Simulation summary

At the DFT-PBEsol level, CsRbThSnS4 (#10) shows a Debye temperature (elastic) of 226.7 K.

According to DFT-PBEsol, GaNbO4 (#109) has a Debye temperature (elastic) of 581.0 K.

At the DFT-HSE06 level, PbVAsO6 (#149) shows a Debye temperature (elastic) of 392.5 K.

At the DFT-PBEsol level, SrCa2Cu (P4mm) shows a Debye temperature (elastic) of 214.4 K.